Calculated properties

PBEsol+SOC gives TaRh3 (R-3m) a near-Fermi-level density of states (DOS, window half-width ≈ 0.4 eV) of 0.606 states/eV per atom.
DFT-r2SCAN gives an Y-for-Sn substitution (Y_Sn) in delta-AuSn (P63/mmc) (25% Y substitution) a near-Fermi-level density of states (DOS, window half-width ≈ 0.4 eV) of 0.407 states/eV per atom.
r2SCAN+D3(BJ) gives an ultrathin sheet of BrH3O (R3m) (2-layer slab) (remark: doubtful) an ionization potential of 7.9 eV.
DFT-r2SCAN predicts that Ga substituting for Al in Ti6Al2N (P-3m1) (1 in 6) has a substitution energy E_sub of -0.2 eV.
DFT-r2SCAN predicts that the (10-10) facet of Ca2Ga3Ru (P63/mmc) (14.2 Å thick layer) has a surface energy σ of 0.9 J/m2.
DFT-r2SCAN gives a Br-for-F substitution (Br_F) in a sheet of copper(III) fluoride (substituted fraction x = 1/24) (remark: doubtful: two programs disagree under PBEsol) a substitution energy E_sub of 1.6 eV.
DFT-PBEsol predicts that Ag2Cs3I (C2/c) has an average volume per atom of 53 Å^3/atom.
DFT (LDA) gives a neutral Cr monovacancy (v_Cr) (next to 9 Cr and 5 V) in Cr5V3 (P4/mmm) (chromium-rich, 32 atoms/cell) (remark: doubtful: it includes the strain energy of another functional's geometry) a formation energy of 3.7 eV.
DFT-PBEsol predicts that the (101) facet of ErGa4V2 (I4/mmm) (4.0 Å thick layer) has a magnetic moment of 0.4 μ_B/atom.
N12-SX predicts that the (010) surface of LiLa2O3H (Immm) (7.5 Å film) has an electron affinity (EA) of 1.1 eV.
HSE12s predicts that a (001)-oriented film of AsMgPd2 (ca. 8 Å thick, in the ordered crystal's own setting, outermost Mg sites occupied by Cd) has a vacuum work function of 4.8 eV.
rVV10 predicts that Pt2SSe7Sn2 (Cm) has a Hill shear modulus of 22.90 GPa, an E_Hill of 58.11 GPa and a Poisson's ratio from the Hill-averaged bulk and shear moduli of 0.269.
r2SCAN+D4 predicts that the (100) facet of ordered AlP0.4As0.6 (C2) (13.3 Å thick layer) has an ionization potential of 5.1 eV.
HSE06+D3(BJ) predicts that a Br-for-Se substitution (Br_Se) (site 6 of 7) in GeSSe7Sn3 (P3m1) (substituted fraction x = 1/21) has a calculated maximum gap around the Fermi energy of 0.692 eV and a calculated energy of the lowest unoccupied state relative to the highest occupied state of 0.000 eV.
SCAN+rVV10 predicts that a neutral Pd monovacancy (V_Pd) in BCaNi3Pd (P6/mmm) (periodic cell with 36 atoms) has a near-Fermi-level density of states (DOS, window half-width ≈ 0.4 eV) of 0.548 states/eV per atom.
DFT-r2SCAN predicts that Cu3FeZr4 (P4/mmm) has a unit-cell parameter a of 3.251 Å and a unit-cell edge length c of 12.97 Å.